Compound	Space group	Method	Remark	Formation enthalpy [eV atom⁻¹]	experiment
ZnBr₂	I4₁/acd	DFT-PBE	it relaxed far from the starting structure	-0.92	formation enthalpy = -328.7 kJ/mol, or -1.136 eV/atom (298 K)
Cs₂CO₃	P2₁/c	r²SCANh	-	-1.88	formation enthalpy = -1139.7 kJ/mol (298 K)
Cs₂ZnSn₃Se₈	P2₁2₁2₁	optB88-vdW	-	-0.69	-
CsSmCdSe₃	Cmcm	SCAN	-	-1.56	-
HfAu₂	I4/mmm	MACE-MPA-0 (a learned potential that was trained on PBE), at its own relaxed structure and not DFT's	-	-0.57	-
hexagonal Pd₂Ge	P6̄2m	PBE+D3	-	-0.58	-
rhombohedral BiI₃	-	r²SCAN-L	-	-0.52	formation enthalpy = -151 kJ/mol (298 K)
rock-salt ThC	Fm-3m	DFT-HSE06	-	-0.37	formation enthalpy = -125.6 kJ/mol, or -0.6509 eV/atom (298 K)
MgAgAs-type ErPdSb	-	DFT-PBEsol	-	-1.15	-
PbCu₂O₂	C2/c	RPBE	-	-0.61	-
HgCdSBr	Cmmm	RPBE	-	-0.46	-
alpha-KNO3	Pnma	BLYP	-	-0.94	formation enthalpy = -117.76 kcal/mol (niter, 298 K)
CdI2-type MnI₂	-	BEEF-vdW	-	-0.57	formation enthalpy = -59.3 kcal/mol (298 K)
Ba₂EuSbO₆	Fm3̄m	RPBE	-	-2.27	-
KV4O10	Cmcm	PBE+D3	-	-2.33	-
Cd₁₂Ge₁₇B₈O₅₈	P4̄	vdW-DF2	-	-1.78	-